DFT results

With r2SCAN meta-GGA, we obtain for Ag9Mg3Sr in C2/m a heat of formation of -0.1 eV atom⁻¹.
With r2SCAN meta-GGA, we obtain for Ca3N4Pa in P2/c a saturation magnetization of 0.096 T and a Fermi-level spin polarization of -100 %.
With r2SCAN meta-GGA, we obtain for B2FeY in Pnma a nearest-neighbour spacing d(B–B) of 1.74 angstrom, a NN Fe–B separation of 2.16 angstrom and a NN Y–B separation of 2.63 angstrom.
Calculations on Ti6Co7Al16 in Fm-3m with r2SCAN meta-GGA yield a density of 4.71 g/cm3.
With r2SCAN+U, we obtain for NbNiO6Sr2 in I4/m an ε′(633 nm) of 3.4 and a dielectric loss factor ε″ at 633 nm wavelength of 2.0.
With r2SCAN+rVV10, we obtain for Cd2Cl3F in C2/m an energy above hull (E_hull) of 47 meV atom⁻¹, an E_coh per atom of 2.90 eV atom⁻¹ and a density of 4.00 g/cm3.
Calculations on (O2)Bi2F6 in Cmce with r2SCAN+rVV10 yield a nearest-neighbour spacing d(O–O) of 1.20 angstrom and a NN Bi–F separation of 2.12 angstrom.
With r2SCAN meta-GGA, we obtain for AgAuCu2 in Fm-3m an unscreened plasma energy of the conduction electrons of 8.65 eV, a plasmonic FOM (−Re ε/Im ε) at 633 nm of 2.3, a fraction of incident sunlight absorbed by an opaque specimen of 17 %, a T_lum (film thickness 10 nm) of 45 % and an average imaginary part of the interband relative permittivity (800–2500 nm) of 11.
Calculations on Co5O8Sb in C2/c with r2SCAN+U yield an average volume of cobalt atoms by Bader partitioning of 9.7 Å³, an average volume of antimony atoms by Bader partitioning of 8.8 Å³ and an average volume of oxygen atoms by Bader partitioning of 12.3 Å³.
With r2SCAN meta-GGA, we obtain for HfRhZn2 in Pmmn an absorption cross section per particle volume (C_abs/V) for a small sphere immersed in water, 400 to 700 nm of 12 μm²/μm³ and an absorption cross section per particle volume (C_abs/V) for a small sphere immersed in water, 700 to 1350 nm of 4.3 μm²/μm³.
Calculations on F2Pd in Pbca with r2SCAN meta-GGA yield a bulk-to-shear modulus ratio of 2.85, a longitudinal sound velocity v_L of 2.94 km/s, a shear-wave speed c_s of 1.44 km/s, an average sound velocity of 1.61 km/s, a characteristic Debye temperature Θ of 199 K and a glass limit of κ_lat of 0.56 W m⁻¹ K⁻¹.
Calculations on AtCsO6Pt in P312 with r2SCAN shifted to the HSE06 gap + SOC yield a n_o(589 nm) of 3.72 and a refractive index along the c axis at 589 nm of 2.04.
Calculations on Ag3CaIn3Y2 in Amm2 with r2SCAN meta-GGA yield a ρλ figure of merit along the worst transport axis of 32.5 ×10⁻¹⁶ Ω m².
With r2SCAN meta-GGA, we obtain for Hf5In4Rh2 in Pbam a NN Hf–Rh separation of 2.66 angstrom, a NN Rh–In separation of 2.87 angstrom and a nearest-neighbour spacing d(Hf–Hf) of 3.05 angstrom.
With r2SCAN meta-GGA, we obtain for C2CeCo in Cc a net magnetic moment μ of 0.0 μ_B/atom.
With r2SCAN meta-GGA, we obtain for Ca5Sn2 in Ibam a number of electrons in occupied 5s states per Sn atom of 1.7, a barycentre of the filled part of the Sn 5s band referenced to the Fermi energy of -7.34 eV, a number of electrons in occupied 5p states per Sn atom of 4.4 and a barycentre of the filled part of the Sn 5p band referenced to the Fermi energy of -1.91 eV.